Simulation summary

## wurtzite Al0.75Sc0.25N with Ga on 16.7% of the cation sites, (0001) film at -2% biaxial strain, one quasi-random Al28Sc12Ga8N48 cell, single domain
PBEsol results
remark: not checked against measurements
elastic constant C11: 326 GPa
elastic constant C12: 160 GPa
elastic constant C13: 130 GPa
elastic constant C33: 290 GPa
elastic constant C44: 80 GPa

## diamond-cubic Ge (Fd-3m), vacancy of Ge, at the measured lattice, charge -1, spin 1/2, about Cs symmetry, nucleus: Ge with 3 Ge at 2.51 to 2.53 Å, 3.35 Å from the atom with the most spin
HSE06 results
remark: probably depends on the cell's size; sensitive to the k-mesh; rough, as it's sensitive to the k-mesh; the isotropic part lacks core polarization
⁷³Ge isotropic HF parameter a: -22.1 MHz
b(⁷³Ge) (hyperfine tensor with A∥ = a + 2b): 0.56 MHz

## gaseous CHClI, name: chloroiodomethyl radical
r²SCAN-D4//ωB97X-D3(BJ) results
adiabatic ionisation potential (AIP): 8.04 eV

## one Al atom on suspended graphene containing a single C vacancy
rev-vdW-DF2 on r²SCAN+rVV10 geometries results
remark: not checked against measurements; leaving the opening costs more
ΔE‡ for passage through the sheet, relative to the landing site: 1.60 eV